Computed values

Ca2RuSi2 [C2/m] / r2SCAN / unscreened Drude ħω_p: 2.81 eV / smallest eigenvalue of the unscreened plasma frequency tensor: 2.16 eV / lowest plasmon energy: 15.18 eV / α$_s$ (opaque sample): 53 % / luminous transmittance of a 10 nm thick film: 33 % / width of the hyperbolic frequency range: 0.00 eV
Hf$_2$MnFe [P4/mmm] / r2SCAN / unscreened Drude ħω_p: 5.78 eV / smallest eigenvalue of the unscreened plasma frequency tensor: 5.62 eV / lowest plasmon energy: 18.01 eV / α$_s$ (opaque sample): 43 % / luminous transmittance of a 10 nm thick film: 39 % / width of the hyperbolic frequency range: 0.00 eV